Ru(C₂H₅)(CO)₂/Ru(0001) was studied in rev-vdW-DF2, where its shortest ruthenium-ruthenium bond from adsorbate to surface equals 2.45 angstrom, its smallest bond length between C of the adsorbate and Ru of the surface equals 2.00 angstrom, its maximum Ru-C bond length within the adsorbate equals 2.35 angstrom, its d(C–C) in the adsorbate equals 1.49 angstrom, its internal Ru-H bond length of the adsorbate equals 1.88 angstrom and its internal C-H bond length of the adsorbate equals 1.19 angstrom.